Within r2SCAN+rVV10, rhombohedral BiSb$_3$ [R$\bar{3}$m] is found to have a mean Bader basin volume (Bi) of 31.7 Å³ and a mean Bader basin volume (Sb) of 32.4 Å³.
Within r2SCAN+rVV10, KTl2TaS4 [Pmn21] is found to have a mean Bader basin volume (K) of 22.6 Å³, a mean Bader basin volume (Tl) of 32.7 Å³, a mean Bader basin volume (Ta) of 15.0 Å³ and a mean Bader basin volume (S) of 36.2 Å³.
V5W2Fe [I4/mmm] was studied in r²SCAN, where its mean Bader basin volume (V) equals 11.2 Å³, its mean Bader basin volume (W) equals 18.9 Å³ and its mean Bader basin volume (Fe) equals 15.9 Å³.
Within r²SCAN, monoclinic Y$_2$CoSn$_2$ [C2/m] is found to have a mean Bader basin volume (Y) of 17.3 Å³, a mean Bader basin volume (Co) of 20.1 Å³ and a mean Bader basin volume (Sn) of 31.4 Å³.
Within r2SCAN+rVV10, triclinic C$_{24}$H$_{40}$O$_2$ [P$\bar{1}$] is found to have a mean Bader basin volume (C) of 8.3 Å³, a mean Bader basin volume (H) of 6.9 Å³ and a mean Bader basin volume (O) of 14.1 Å³.
Pd3CuAu4 [C2/m] was studied in r²SCAN, where its mean Bader basin volume (Pd) equals 15.2 Å³, its mean Bader basin volume (Cu) equals 11.3 Å³ and its mean Bader basin volume (Au) equals 17.4 Å³.
C5H7BrO2 [P212121] was studied in r2SCAN+rVV10, where its mean Bader basin volume (C) equals 7.5 Å³, its mean Bader basin volume (H) equals 6.1 Å³, its mean Bader basin volume (O) equals 15.6 Å³ and its mean Bader basin volume (Br) equals 33.3 Å³.
cubic V$_6$AuAl [Pm$\bar{3}$] was studied in r²SCAN, where its mean Bader basin volume (V) equals 12.7 Å³, its mean Bader basin volume (Au) equals 22.6 Å³ and its mean Bader basin volume (Al) equals 15.3 Å³.
Within r2SCAN+rVV10, TiTaSe4 [P2/m] is found to have a mean Bader basin volume (Ti) of 9.6 Å³, a mean Bader basin volume (Ta) of 13.3 Å³ and a mean Bader basin volume (Se) of 27.5 Å³.
orthorhombic Sc$_3$Pt$_4$Al$_4$ [Immm] was studied in r²SCAN, where its mean Bader basin volume (Sc) equals 11.2 Å³, its mean Bader basin volume (Pt) equals 32.6 Å³ and its mean Bader basin volume (Al) equals 6.9 Å³.
rhombohedral CuInTi$_4$Se$_8$ [R3m] was studied in r²SCAN, where its mean Bader basin volume (Cu) equals 15.1 Å³, its mean Bader basin volume (In) equals 20.8 Å³, its mean Bader basin volume (Ti) equals 10.7 Å³ and its mean Bader basin volume (Se) equals 29.1 Å³.
tetragonal Mg$_4$NiBi$_2$ [I4/mcm] was studied in r²SCAN, where its mean Bader basin volume (Mg) equals 7.3 Å³, its mean Bader basin volume (Ni) equals 31.5 Å³ and its mean Bader basin volume (Bi) equals 47.4 Å³.
Within r2SCAN+rVV10, trigonal CsLiTcI$_6$ [P312] is found to have a mean Bader basin volume (Cs) of 40.5 Å³, a mean Bader basin volume (Li) of 3.9 Å³, a mean Bader basin volume (Tc) of 16.0 Å³ and a mean Bader basin volume (I) of 48.5 Å³.
triclinic C$_{14}$H$_{15}$FN$_2$O$_2$S [P$\bar{1}$] was studied in r2SCAN+rVV10, where its mean Bader basin volume (C) equals 9.1 Å³, its mean Bader basin volume (H) equals 5.9 Å³, its mean Bader basin volume (O) equals 15.1 Å³, its mean Bader basin volume (N) equals 13.2 Å³, its mean Bader basin volume (S) equals 31.4 Å³ and its mean Bader basin volume (F) equals 15.3 Å³.
Within r2SCAN+U, tetragonal Sr$_2$FeHfO$_6$ [P4/mmm] is found to have a mean Bader basin volume (Sr) of 16.2 Å³, a mean Bader basin volume (Fe) of 7.0 Å³, a mean Bader basin volume (Hf) of 9.3 Å³ and a mean Bader basin volume (O) of 13.2 Å³.
trigonal ordered SnI$_{1.5}$Br$_{0.5}$ [P$\bar{3}$m1] was studied in r2SCAN+rVV10, where its mean Bader basin volume (Sn) equals 24.8 Å³, its mean Bader basin volume (I) equals 48.1 Å³ and its mean Bader basin volume (Br) equals 40.0 Å³.
CsAlF4 [Pnma] was studied in r²SCAN, where its mean Bader basin volume (Cs) equals 37.2 Å³, its mean Bader basin volume (Al) equals 3.0 Å³ and its mean Bader basin volume (F) equals 15.0 Å³.
Within r²SCAN, VNiRhIr [Pmmm] is found to have a mean Bader basin volume (V) of 8.8 Å³, a mean Bader basin volume (Ni) of 10.6 Å³, a mean Bader basin volume (Rh) of 14.8 Å³ and a mean Bader basin volume (Ir) of 17.1 Å³.
BiIn2SbTe4 [P2/m] was studied in r2SCAN+rVV10, where its mean Bader basin volume (Bi) equals 27.9 Å³, its mean Bader basin volume (In) equals 26.0 Å³, its mean Bader basin volume (Sb) equals 27.1 Å³ and its mean Bader basin volume (Te) equals 37.3 Å³.
Within r²SCAN, tetragonal TiMn$_2$B$_2$ [I4/mmm] is found to have a mean Bader basin volume (Ti) of 9.2 Å³, a mean Bader basin volume (Mn) of 10.3 Å³ and a mean Bader basin volume (B) of 10.3 Å³.
monoclinic TaTeSe [P2$_1$/m] was studied in r2SCAN+rVV10, where its mean Bader basin volume (Ta) equals 14.6 Å³, its mean Bader basin volume (Te) equals 32.6 Å³ and its mean Bader basin volume (Se) equals 27.9 Å³.
Within r²SCAN, tetragonal NiPd$_2$ [I4/mmm] is found to have a mean Bader basin volume (Ni) of 10.5 Å³.
triclinic C$_{19}$H$_{15}$NO$_3$S [P$\bar{1}$] was studied in r2SCAN+rVV10, where its mean Bader basin volume (C) equals 9.4 Å³, its mean Bader basin volume (H) equals 6.4 Å³, its mean Bader basin volume (O) equals 16.4 Å³, its mean Bader basin volume (N) equals 12.6 Å³ and its mean Bader basin volume (S) equals 25.8 Å³.
monoclinic TaAl [P2$_1$/m] was studied in r²SCAN, where its mean Bader basin volume (Ta) equals 19.6 Å³ and its mean Bader basin volume (Al) equals 13.6 Å³.
triclinic C$_{12}$H$_{13}$NO$_4$S [P$\bar{1}$] was studied in r2SCAN+rVV10, where its mean Bader basin volume (C) equals 9.7 Å³, its mean Bader basin volume (H) equals 5.7 Å³, its mean Bader basin volume (O) equals 16.4 Å³, its mean Bader basin volume (N) equals 13.5 Å³ and its mean Bader basin volume (S) equals 6.7 Å³.
Sr2Mg15In2 [R-3m] was studied in r²SCAN, where its mean Bader basin volume (Sr) equals 23.5 Å³, its mean Bader basin volume (Mg) equals 16.3 Å³ and its mean Bader basin volume (In) equals 42.7 Å³.
Within r²SCAN, tetragonal Ag$_2$Zn [I4/mmm] is found to have a mean Bader basin volume (Ag) of 17.5 Å³ and a mean Bader basin volume (Zn) of 13.3 Å³.
Within r²SCAN, tetragonal Hf$_2$Ni$_2$InBi [I$\bar{4}$2d] is found to have a mean Bader basin volume (Hf) of 15.6 Å³, a mean Bader basin volume (Ni) of 17.5 Å³, a mean Bader basin volume (In) of 22.5 Å³ and a mean Bader basin volume (Bi) of 27.1 Å³.
orthorhombic LaIrAs$_2$ [Cmcm] was studied in r²SCAN, where its mean Bader basin volume (La) equals 21.8 Å³, its mean Bader basin volume (Ir) equals 20.9 Å³ and its mean Bader basin volume (As) equals 20.6 Å³.
Within r2SCAN+rVV10, C8H7CoNO5 [P-1] is found to have a mean Bader basin volume (N) of 11.9 Å³, a mean Bader basin volume (H) of 4.0 Å³, a mean Bader basin volume (Co) of 9.8 Å³, a mean Bader basin volume (C) of 8.7 Å³ and a mean Bader basin volume (O) of 15.8 Å³.
Within r2SCAN+U, triclinic SrFeF$_6$ [P$\bar{1}$] is found to have a mean Bader basin volume (Sr) of 16.5 Å³, a mean Bader basin volume (Fe) of 6.3 Å³ and a mean Bader basin volume (F) of 13.0 Å³.
Within r2SCAN+U+rVV10, Fr2CrI4 [I4/mmm] is found to have a mean Bader basin volume (Fr) of 45.0 Å³, a mean Bader basin volume (Cr) of 13.7 Å³ and a mean Bader basin volume (I) of 49.4 Å³.